DFT results

amorphous InGaZnO4, Ga atom (bonded to 5 O and 1 H; to 5 O without the defect; 1.83 Å from the defect) at interstitial H (charge -1; as H on metal; nearest metals Zn at 1.6 Å, Ga at 1.8 Å, Ga at 2.7 Å, In at 3.1 Å and Ga at 3.3 Å)
functional: HSE06 on r2SCAN geometries
remark: such values missed their lab check; a learned potential made the glass; usually not the lowest form at this charge
quadrupole coupling C_Q of ⁷¹Ga: -11.9 MHz

a-SiO₂ slab with 4.1 surface OH per nm², reaction O-H* + WF6 → O-WF5* + HF at a full inhibitor layer of acetic acid (bound by AcOH + OH* → C2H3O2* + H2O; 3.4 per nm²), less one molecule per cell,, lateral cell area 1.45 nm², under 10 Pa of gas
functional: transition-state theory on HSE06-D3(BJ)//r2SCAN+rVV10
remark: not checked against measurements; one patch of a glass that a learned potential made; the slab has a lower form; with estimated vibrations
log10 of the net rate per site in s⁻¹, ignoring competing reactions (250 °C): -5.1
log10 of the net rate per site in s⁻¹, ignoring competing reactions (400 °C): -4.0
log10 of the net rate per site in s⁻¹, ignoring competing reactions (550 °C): -3.2

3C-SiC (F4̄3m), Be-on-C substitution (BeC), neutral defect with 2 unpaired electrons
functional: HSE06 (partly with r2SCAN force constants) + T-matrix and Boltzmann transport
remark: the same calculation in r2SCAN missed its lab check; leaves out scattering by the defect's spin or reorientation; may not be converged in the phonon mesh; rough, as it's largely extrapolated to long waves; from a small supercell, whose images affect the defect strongly
lattice thermal conductivity at 300 K (1e21 defects/cm³): 59.9 W/(m K)

Σ29 (423)[11-2] symmetric tilt grain boundary in diamond-cubic Si
functional: r²SCAN
shortest Si-Si distance: 2.28 Å

fourth transition state in the aqueous cleavage of the Hf-O bond of HfF3-OSi(OH)3 (a cluster model of a silicate of Hf) by HF, 3 further explicit waters, etchant at 1 mol/L, a path on which the metal first binds the new group; at this point: Hf-O breaks
functional: ωB97M-V/SMD//B3LYP-D4
Hf-O Wiberg bond order (bond to the leaving group): 0.13
intrinsic atomic orbital charge on the central Hf: 1.90 e
intrinsic atomic orbital charge on the leaving O: -0.90 e

decomposition of adsorbed N₂H₄ to adsorbed NH₂NH and adsorbed H on the nitrogen-terminated (101̄1) face of ε-TaN
functional: harmonic transition-state theory on r2SCAN+rVV10//rev-vdW-DF2
remark: the same calculation in rev-vdW-DF2 missed its lab check on barriers
log10 of the forward rate constant in s⁻¹ (200 °C): 9.2
log10 of the forward rate constant in s⁻¹ (300 °C): 9.9
log10 of the forward rate constant in s⁻¹ (400 °C): 10.4
log10 of the backward rate constant in s⁻¹ (300 °C, per site at unit coverages): -4.4
log10 of the reaction probability per collision from the gas (300 °C): 0.0

CuAl₂ (I4/mcm), one Cl atom captured by the Al monovacancy, Cl with 4 Al and 2 Cu neighbors, including Al vacancy formation, chemical potentials from gaseous Cl₂ for Cl and the pure element for Al
functional: r2SCAN+rVV10 on rescaled r2SCAN geometries
remark: not checked against measurements
solution energy (without zero-point energy): 0.92 eV
solution energy (with zero-point energy from r2SCAN): 0.94 eV

TiN (Fm3̄m), Sᵢ diffusion, at rest S takes a site of N and pushes that atom out, under 1 bar of S2, as if the solution stayed dilute and no compound formed
functional: RPBE + harmonic transition-state theory on rescaled r2SCAN geometries and vibrations
remark: not checked against measurements; the small cell strains the interstitial, raising its energy; the small cell strains the saddle, raising its energy
log10 of the permeability in atoms/(m s) (100 °C): -106.9
log10 of the permeability in atoms/(m s) (400 °C): -51.4
log10 of the permeability in atoms/(m s) (800 °C): -25.5

orthorhombic Pca2_1 Hf₀.₅Zr₀.₅O₂:Al (6.25% of cation sites) with compensating vacancies on 1.56% and additional uncompensated vacancies on 1.56% of the O sites, zero stress, single Hf₁₅Zr₁₅Al₂O₆₂ SQS, homogeneous polarization switching via Pbcm, O ions crossing the cation planes
functional: r²SCAN
remark: not checked against measurements
switching barrier: 155.8 meV per formula unit
energy of the reversed state relative to the start, with the dopants left in place: 30.2 meV per formula unit
spontaneous polarization (half the charge switched along c): 73.2 μC/cm²

Ru at the coincidence interface of Mo(110) with Ti-terminated TiN(111), one solute atom per 0.98 nm², matched at 14:13 surface cells, rotated by 0.8°, TiN strained by 0.2% and -2.7%
functional: RPBE
remark: the same calculation in r2SCAN missed its lab check; an idealized interface, with no sites tried inside the TiN
Rice-Wang change in the work of separation per solute atom (negative if embrittling) (solute on the TiN fracture surface): 0.03 eV

H₂* dissociation to 2 H* on Mo(321) pre-covered with 13.5 H atoms/nm², in-plane cell area 1.11 nm²
functional: harmonic transition-state theory on r2SCAN+rVV10//rev-vdW-DF2
remark: the same calculation in rev-vdW-DF2 missed its lab check on clean surfaces' barriers
log10 of the forward rate constant in s⁻¹ (200 °C): 13.0
log10 of the forward rate constant in s⁻¹ (300 °C): 13.1
log10 of the forward rate constant in s⁻¹ (400 °C): 13.0
log10 of the backward rate constant in s⁻¹ (300 °C, per site at unit coverages): 6.9
log10 of the reaction probability per collision from the gas (300 °C, if the layer doesn't block it): -0.1

gaseous GeF4(OH2), name: aquatetrafluorogermanium
functional: ωB97M-V//ωB97X-D3(BJ)
remark: not checked against measurements; DFT may falsely share the charge between the ion's pieces
adiabatic ionization energy (the cation is in loosely held pieces): 11.90 eV

hydrogenated amorphous silicon carbide (a-SiC:H, 42 at.% H, Si₄₀C₄₄H₆₀ cell), reaction Si-H + H2 → Si-H + H2 of one molecule with one Si-H bond, one 1.48 Å bond sampled as typical, leaving H initially bonded to 1 Si, attacked Si lying 1.48 Å from its H neighbour and 1.85, 1.87 and 1.89 Å from its three C neighbours
functional: r2SCAN+rVV10
remark: the glass is a bond-switching model
zero-point correction to the energy of the molecule beside the bond before it reacts (relative to the free gas and the empty glass): 0.06 eV

amorphous InZnO_x (In/Zn = 1/3), O atom (bonded to 1 In and 2 Zn; 3.60 Å from the defect) at interstitial H (charge +1; as a hydroxyl; nearest metals Zn at 2.5 Å, In at 2.6 Å, Zn at 2.6 Å, Zn at 2.6 Å and Zn at 2.6 Å)
functional: LAK on r2SCAN geometries
remark: such values missed their lab check; a learned potential made the glass
quadrupole coupling C_Q of ¹⁷O: 4.52 MHz

single aluminum adatom on suspended monolayer TiS₂ (1T polytype) without defects
functional: HSE06+rVV10 on r2SCAN+rVV10 geometries
remark: not checked against measurements; assumes that the spin changes freely
barrier to pass through the sheet from where it lands: 1.75 eV
barrier to pass through the sheet from its deepest site: 2.03 eV

BCl3 adsorbed on hydroxylated rutile SnO2(110), with 4.7 terminal OH and 4.7 bridging OH per nm², coverage 0.78 per nm², intact
functional: RPBE-D3//r2SCAN+rVV10
remark: not checked against measurements; depends on the slab's thickness
adsorption energy (negative if bound): -0.93 eV